Computed values

r2SCAN with semicore states gives an O atom (bonded to 1 In, 1 Ga and 1 Zn at 1.91 to 2.10 Å) in amorphous 1:4:1 indium-gallium-zinc oxide (defect-free, melt-quenched sample 4) (remark: such values missed their lab check; a learned potential made the glass) a quadrupole coupling C_Q of ¹⁷O of 5.05 MHz. DFT-r2SCAN gives Ge on Al's site next to Hf on Al's site in α-Al2O3 (R-3c) (in its lowest form at each charge) (remark: not checked against measurements) a relaxation volume (charge -2, Fermi level at the valence band top) of 28.4 Å³, a relaxation volume (charge -2, Fermi level at the conduction band bottom) of 12.5 Å³, a slope of the formation energy with tensile biaxial strain in the (001) plane (charge -2, Fermi level at the valence band top) of -1144 meV/% and a slope of the formation energy with tensile strain under uniaxial stress along [100] (charge -2, Fermi level at the valence band top) of -403 meV/%. DFT-HSE06 predicts that free-standing 1T-HfS2 ML with NO in place of one S atom (remark: such values missed their lab check) has a transition level above valence band (0/-1) of 0.61 eV, a transition level below conduction band (0/-1) of 1.57 eV and a transition level relative to the vacuum level (0/-1) of -6.45 eV. DFT-r2SCAN predicts that an O vacancy holding one H in amorphous In2O3 (in cells of 150 atoms) (charge +1, with H bonded to In at 1.95 Å, In at 1.99 Å, and 2.46 Å from the nearest O) (remark: a learned potential made the glass; this method's wavenumbers just missed their lab check) has a highest harmonic wavenumber of H of 1305 cm-1 and a Bader charge of H of -0.49 e. DFT-r2SCAN gives a freestanding (110) thin film (t = 1.19 nm) of ZrSi2 (Cmcm, orthorhombic) ([001] transport at 300 K, 20-atomic-layer slab with two Si-terminated surfaces, each cleaved 0.37 Å above the underlying Si layer) (remark: not checked against measurements) a ballistic conductance per width (Fermi level shifted by -0.2 eV) of 4.58 G₀/nm, a ballistic conductance per width (Fermi level shifted by -0.1 eV) of 3.81 G₀/nm, a ballistic conductance per width (Fermi level shifted by +0.1 eV) of 4.33 G₀/nm and a ballistic conductance per width (Fermi level shifted by +0.2 eV) of 4.36 G₀/nm. binary-encounter-Bethe (BEB) theory on G0W0 levels//ωB97X-D3(BJ) gives gaseous HfF2(NH3) (name: amminedifluorohafnium) (remark: not checked against measurements; the spin-orbit correction may lower a closed shell slightly too much) a total electron-impact ionization cross section at 8 eV of 1.05 Å², a total electron-impact ionization cross section at 10 eV of 2.05 Å², a total electron-impact ionization cross section at 12 eV of 2.82 Å², a total electron-impact ionization cross section at 15 eV of 3.77 Å², a total electron-impact ionization cross section at 20 eV of 5.70 Å² and a total electron-impact ionization cross section at 30 eV of 8.36 Å². r2SCAN+rVV10//rev-vdW-DF2 predicts that MoO2Br2(ads) → MoO2Br(ads) + Br(ads) on Si-terminated Mo3Si(110), N(CH3)2-precovered at 3.7 nm⁻² (cell cross-section 1.35 nm^2) (remark: the same calculation in rev-vdW-DF2 missed its lab check on clean surfaces' barriers; the layer rearranges into a higher form than its reference, and a lower one may exist; the barrier may be too high, as the path starts above the reactants' lowest state; the search may have missed a lower arrangement of the layer) has an activation barrier from the adsorbed reactant of 0.97 eV. DFT-HSE06 predicts that an interstitial P atom (P_{i}) in Al8SbAs7 (F-43m, cubic) (alloy with an ordered atomic arrangement) (remark: a lower state may be missing; a charge may not be stable; this method missed its lab check on levels) has a zero phonon line (electron capture at charge +1) of 0.85 eV and a relaxation energy (electron capture at charge +1) of 0.92 eV. transition-state theory on RPBE with PBEsol's prefactor gives a single Pt adatom at a type-A step edge (square microfacet) of Hf(0001) (remark: the same calculation in r2SCAN+rVV10 missed its lab check on barriers; the slab's magnetism may be an artefact; the prefactor is assumed, and may be tenfold off) a rate per path of descending the step by exchange (25 °C) of 1.8e-05 s⁻¹, a rate per path of descending the step by exchange (100 °C) of 0.050 s⁻¹, a rate per path of descending the step by exchange (250 °C) of 400 s⁻¹ and a rate per path of descending the step by exchange (400 °C) of 59000 s⁻¹. r2SCAN+rVV10 gives a shorted PbTiO3-based FeCAP (P4mm phase, (001) orientation) with Cr(001) electrodes (16 cation planes thick, ending in TiO2 below and PbO above, bcc Cr strained to fit the film, abrupt single-domain model, polarized away from the top interface, at the interface that the polarization points away from) (remark: not checked against measurements) a distance from the film's outermost cations to the electrode's first plane of 2.49 Å, a buckling of the electrode's first plane of 0.40 Å, a Bader charge of the nearer half of the electrode of 3.24 e/nm², a mean Bader charge of the film's outermost O of -1.16 e and a greatest height of the film's O beyond its outermost cations of 0.58 Å. HISS predicts that a near-interface arsenic vacancy in the Al2O3/In-terminated InAs(001) stack (8.2 Å into the InAs from interface 2, the lower cation-terminated (001) face of InAs against Al2O3, at a site bonded to 4 In) (remark: one site in one model; the same calculation in HSE06 missed its lab check) has a transition level above valence band of InAs (+3/+1) of 0.16 eV. r2SCAN with a full core hole gives an O atom (of a hydroxyl; neighbours Zn at 2.02 Å (which has 4 O), In at 2.19 Å (6 O), In at 2.35 Å (6 O); H at 0.990 Å; 0.99 Å from the defect) at interstitial H (charge +1; as a hydroxyl; nearest metals Zn at 2.3 Å, In at 2.6 Å, In at 2.6 Å, In at 2.6 Å and In at 3.0 Å) in amorphous 3:1:1 indium-gallium-zinc oxide (broadened by 1 eV, energy scale aligned to the experimental peak of ZnO) (remark: not checked against measurements; a learned potential made the glass; the structure isn't a minimum in HSE06; includes a lasting rearrangement of the glass) a peak cross-section of the O K-edge absorption (the only peak) of 1.29 Mb. DFT-r2SCAN predicts that Pd on the Ga site (PdGa) in zinc-blende GaP (remark: the spin is unsure) has a unpaired electrons (charge 0) of 1, a unpaired electrons (charge -2) of 1, a unpaired electrons (charge -3) of 0.0, a local moment on the Pd atom (charge 0, in its PAW sphere) of 0.32 μB and a local moment on the Pd atom (charge -2, in its PAW sphere) of 0.33 μB. DFT-r2SCAN predicts that a Ga atom (bonded to 4 O; 3.89 Å from the defect) at interstitial H (charge -1; as a hydroxyl; nearest metals Ga at 2.4 Å, Ga at 2.6 Å, Ga at 2.8 Å, Ga at 2.8 Å and Ga at 2.9 Å) in amorphous Ga2O3 (remark: not checked against measurements; a learned potential made the glass; metals trap two of the electrons; without the cell's charged background, about 0.2 eV higher per unit of positive charge; with the core hole its sign may differ) has an initial-state Ga 1s binding-energy shift (relative to its element's mean in the defect-free film) of 0.21 eV and an initial-state Ga 1s binding-energy shift (relative to the same atom without the defect) of 0.10 eV. r2SCAN molecular dynamics gives the recoil ejection of GaCl from the surface of Cl-for-OH exchanged (5.2 nm⁻²) reconstructed amorphous InGaZnO4 with OH (kick along the outward normal to the group GaCl as a whole with ligands that it shared with its neighbours, which has 3 Ga-O and 1 Cl-In bonds to the surface and whose Ga lies 3.27 Å below the highest atom, 1.16 nm² cell at 0 K, one trajectory after a recoil of 15.49 eV) (remark: a learned potential made the glass) a magnetic moment within the GaCl's atomic spheres (at 97.3 fs) of 0.51 μB, a magnetic moment within the GaCl's atomic spheres (at 119.8 fs) of 0.39 μB, a magnetic moment within the GaCl's atomic spheres (at 145.3 fs) of 0.19 μB, a magnetic moment within the GaCl's atomic spheres (at 172.3 fs) of 0.03 μB and a magnetic moment within the GaCl's atomic spheres (at 199.3 fs) of 0.00 μB. DFT-r2SCAN gives a vacancy–O defect pair (v_{Si}–O_{i}) in Pt2Si (I4/mmm, tetragonal) (in a hole beside the vacant site) a relaxation volume (216-site supercell) of 2.9 Å³, a distance from the defect atom to the nearest Si atom of 1.67 Å, a distance from the O defect atom to the center of the vacant site of 2.30 Å and a Bader charge of the O defect atom of -1.28 e. PBEsol on r2SCAN geometries gives the recoil ejection of O from the surface of Ir(111), with a quarter layer of O in fcc hollows (2×2) (kick along the outward normal to the O atom, which has 3 O-Ir bonds to the surface and is outermost, 1.02 nm² cell at 0 K) (remark: the same calculation in r2SCAN missed its lab check on differences between elements' cohesive energies) a frozen-atom removal energy (to take neutral O far away with every atom frozen) of 5.52 eV. DFT-HSE06 predicts that an N vacancy with added H near the interface of Si3N4 on the polar faces of GaN (5.1 Å inside the a-Si3N4 layer, measured from interface 1 with the Ga-face (0001) of GaN) (remark: one site in one model; includes a wider rearrangement of the stack; its rebonding leaves an atom further out short of a bond; the passivant doesn't stay bonded at the defect; its depth differs with its charge; not checked against measurements) has a binding energy (positive if bound) relative to interstitial H 1.8 Å into the amorphous Si3N4 (Fermi level at the VBM of GaN) of -2.34 eV. DFT-HSE06 gives the Al–vacancy pair (VC–AlC) in C (Fd-3m, cubic) (charge -1, spin 1, about D3d symmetry, nucleus: C with 4 C at 1.52 to 1.55 Å, 1.52 Å from the atom with the most spin, mean of 6 alike) a principal ¹³C hyperfine value (smallest in size) of -3.69 MHz, a principal ¹³C hyperfine value (middle in size) of -4.86 MHz, a principal ¹³C hyperfine value (largest in size) of -5.05 MHz and a core-polarization part of the isotropic ¹³C hyperfine coupling of 0.35 MHz. harmonic transition-state theory on optB88-vdW//rev-vdW-DF2 predicts that the reaction WCl5* → WCl4* + Cl* on Si-terminated tetragonal WSi2(112) precovered with 18.5 W per nm² (1.24 nm² cell) (remark: the same calculation in rev-vdW-DF2 missed its lab check on clean surfaces' barriers; an adsorbed state may be short-lived; it may split as it lands; the layer is metastable; the saddle is mainly another motion than the bond's breaking; may be too fast, as any rise to the separated fragments isn't counted; further bonds break past the saddle) has a log10 of the forward rate constant in s⁻¹ (200 °C) of 11.9, a log10 of the forward rate constant in s⁻¹ (300 °C) of 12.1 and a log10 of the forward rate constant in s⁻¹ (400 °C) of 12.2. HSE06 on r2SCAN geometries predicts that an O atom (bonded to 2 In and 1 Ga; 3.07 Å from the defect) at an O vacancy (charge 0; the missing O was bonded to 2 In and 2 Zn; nearest metals In at 1.8 Å, In at 1.9 Å, Zn at 2.0 Å, Zn at 2.6 Å and Ga at 3.7 Å) in amorphous 5:1:6 indium-gallium-zinc oxide (remark: such values missed their lab check; a learned potential made the glass) has a quadrupole coupling C_Q of ¹⁷O of 4.82 MHz. r2SCAN+rVV10//rev-vdW-DF2 gives SiH4 on silicon-terminated tetragonal MoSi2(112) with a pre-existing C6H6 coverage of 1.8 per nm² (cell cross-section 1.65 nm^2) (remark: the same calculation in rev-vdW-DF2 missed its lab check on clean surfaces) an adsorption energy (negative if bound) of -0.29 eV. rev-vdW-DF2 on r2SCAN+rVV10 geometries predicts that the reaction Si-H + H2S → Si-SH + H2 of one molecule with one Si-H bond in H12Si108 model of a-Si:H with 10% H (mean from a sample of 3 typical bonds) (remark: barely checked against measurements; a learned potential made the glass; some cells of the glass have a lower form; probably about 0.2 eV too low, to judge by coupled cluster on molecules) has a transition-state energy (relative to the free gas and the empty glass) of 1.66 eV. RPBE + harmonic transition-state theory on rescaled r2SCAN geometries and vibrations predicts that an extra H atom in amorphous Ru80P20 (mean over cells, no tunneling) (remark: the same calculation in r2SCAN missed its lab check on diffusion barriers; for H in metallic glasses such barriers are mostly above the measured ones; a learned potential made the glass; may be off by several orders of magnitude) has a log10 of the diffusivity in m²/s (25 °C) of -17.4, a log10 of the diffusivity in m²/s (100 °C) of -15.2 and a log10 of the diffusivity in m²/s (400 °C) of -11.4.